Calculated properties

Calculations on ordered Al0.5In0.5N in P-4m2 with r2SCAN+D4 yield a Γ-point frequency of the computational cell's topmost phonon branch of 668.3 cm-1 and an energy relative to the composition-weighted average of AlN and InN in their F-43m forms of 61.91 meV atom⁻¹. Calculations on InHfIr2 in I4/mmm with PET-OMat-S (machine-learned potential) yield a Γ-point frequency of the computational cell's topmost phonon branch of 180.2 cm-1. With DFT-r2SCAN, we obtain for copper zinc silicon selenide (Cu2ZnSiSe4) in Pmn21 a Γ-point frequency of the computational cell's topmost phonon branch of 413.4 cm-1. Calculations on SiGeO4 in Cm with rigid-ion Morse (force field) (remark: doubtful) yield a Γ-point frequency of the computational cell's topmost phonon branch of 1069 cm-1. With DFT-r2SCAN, we obtain for Ca3SrCl4Br4 in Cm a Γ-point frequency of the computational cell's topmost phonon branch of 227.5 cm-1 and an energy relative to the composition-weighted average of SrClBr and CaClBr in their P21/m forms of 4.055 meV atom⁻¹. With DFT-r2SCAN, we obtain for Ta3Nb3As3SbP2 in C2 a Γ-point frequency of the computational cell's topmost phonon branch of 357.4 cm-1 and an energy relative to the composition-weighted average of TaNbAsP and TaNbAsSb in their Imm2 forms of 44.23 meV atom⁻¹. With optB88-vdW, we obtain for CaSnSe2 in P4/mmm a Γ-point frequency of the computational cell's topmost phonon branch of 173.9 cm-1. With PET-OMat-S (machine-learned potential), we obtain for NiPt2Fe in P4/mmm a Γ-point frequency of the computational cell's topmost phonon branch of 234.4 cm-1. With DFT (LDA), we obtain for Te2P2Se in C2/m a Γ-point frequency of the computational cell's topmost phonon branch of 332.7 cm-1. With DFT-HSE06, we obtain for HfLi2Ca2Se5 in C2/m a Γ-point frequency of the computational cell's topmost phonon branch of 420.7 cm-1. With PET-OMat-S+D3(BJ) (machine-learned potential), we obtain for Zn3MnTe4 in P-42m (+1.6% biaxial strain in the (110) plane) a Γ-point frequency of the computational cell's topmost phonon branch of 211.5 cm-1, an energy relative to the unstrained structure of 3.790 meV atom⁻¹ and an average in-plane stress (σxx + σyy)/2 (tensile > 0) of 1.296 GPa. Calculations on In4AsPBi2 in I-4 with DFT-r2SCAN yield a Γ-point frequency of the computational cell's topmost phonon branch of 292.9 cm-1 and an energy relative to the composition-weighted average of In2AsBi and In2PBi in their I-42d forms of 0.494 meV atom⁻¹. With DFT-HSE06, we obtain for ordered BaAs1.25P1.75 in P1 a Γ-point frequency of the computational cell's topmost phonon branch of 467.4 cm-1 and an energy relative to the composition-weighted average of BaP3 and BaAs3 in their P21/c forms of 18.23 meV atom⁻¹. With DFT-PBEsol, we obtain for ordered Cd0.25Zn0.75Te in Amm2 a Γ-point frequency of the computational cell's topmost phonon branch of 178.8 cm-1. Calculations on K2RbCsS2 in P4mm with DFT-r2SCAN yield a Γ-point frequency of the computational cell's topmost phonon branch of 192.8 cm-1. With PET-OMAD-S (machine-learned potential), we obtain for BeCaBaN2 in Cmcm a Γ-point frequency of the computational cell's topmost phonon branch of 1211 cm-1. Calculations on AgAlTi2 in P4/mmm with EAM (force field) yield a Γ-point frequency of the computational cell's topmost phonon branch of 280.5 cm-1 and an energy relative to the composition-weighted average of TiAl and TiAg in their P4/mmm forms of -7.361 meV atom⁻¹. With DFT-r2SCAN, we obtain for nickel carbodiimide (NiCN2) in R-3m (-1.5% biaxial strain in the (0001) plane) a Γ-point frequency of the computational cell's topmost phonon branch of 2157 cm-1, a maximum atom-resolved spin moment of 1.505 μB, an energy relative to the unstrained structure of 2.905 meV atom⁻¹ and an average in-plane stress (σxx + σyy)/2 (tensile > 0) of -3.228 GPa. Calculations on CoSbS in Pca21 with PET-OMat-S+D3(BJ) (machine-learned potential) yield a Γ-point frequency of the computational cell's topmost phonon branch of 366.8 cm-1. With MACE-MPA-0 (machine-learned potential), we obtain for TlRb4Br5 in I4 a Γ-point frequency of the computational cell's topmost phonon branch of 84.85 cm-1. Calculations on ZnInGaTe2S2 in P1 with DFT-PBEsol yield a Γ-point frequency of the computational cell's topmost phonon branch of 318.3 cm-1, an energy relative to the composition-weighted average of ZnInGaTe4 and ZnInGaS4 in their I-4 forms of 20.28 meV atom⁻¹ and a direction-averaged hole mass mh (harmonic mean) of 0.220 m_e. With MACE-MPA-0 (machine-learned potential), we obtain for SnGe2SeS2 in Cm a Γ-point frequency of the computational cell's topmost phonon branch of 246.4 cm-1. Calculations on anatase-type tin dioxide with DFT-PBEsol yield a Γ-point frequency of the computational cell's topmost phonon branch of 720.5 cm-1. With DFT-r2SCAN, we obtain for yttrium oxyselenide (Y2O2Se) in I4/mmm a Γ-point frequency of the computational cell's topmost phonon branch of 630.2 cm-1. With MACE-MPA-0 (machine-learned potential), we obtain for Hf4RhAg in P4/mmm a Γ-point frequency of the computational cell's topmost phonon branch of 160.8 cm-1. Calculations on Ga3In3Sc4La2 in I4/mmm with PET-OMat-S (machine-learned potential) yield a Γ-point frequency of the computational cell's topmost phonon branch of 218.3 cm-1 and an energy relative to the composition-weighted average of LaSc2In3 and LaSc2Ga3 in their P4/mmm forms of 27.54 meV atom⁻¹. With DFT-HSE06, we obtain for Zn3AgKS4 in Cm a Γ-point frequency of the computational cell's topmost phonon branch of 346.1 cm-1. Calculations on ordered Sc0.25In0.75N in P-43m with SevenNet-0 (machine-learned potential) yield a Γ-point frequency of the computational cell's topmost phonon branch of 582.4 cm-1 and an energy relative to the composition-weighted average of InN and ScN in their F-43m forms of 2.798 meV atom⁻¹. Calculations on ZnCd3S4 in Pm-3m with DFT (LDA) yield a Γ-point frequency of the computational cell's topmost phonon branch of 281.6 cm-1. Calculations on BiGa2Sb in P-4m2 with DFT-r2SCAN yield a Γ-point frequency of the computational cell's topmost phonon branch of 206.8 cm-1 and an energy relative to the composition-weighted average of GaSb and GaBi in their F-43m forms of 7.173 meV atom⁻¹. Calculations on theta-manganese mononitride (+1.6% biaxial strain in the (001) plane) with MACE-MPA-0 (machine-learned potential) yield a Γ-point frequency of the computational cell's topmost phonon branch of 349.4 cm-1, an energy relative to the unstrained structure of 2.871 meV atom⁻¹ and an average in-plane stress (σxx + σyy)/2 (tensile > 0) of 3.224 GPa. With DFT-PBEsol, we obtain for BaAlBSnO6 in R3 a Γ-point frequency of the computational cell's topmost phonon branch of 1093 cm-1.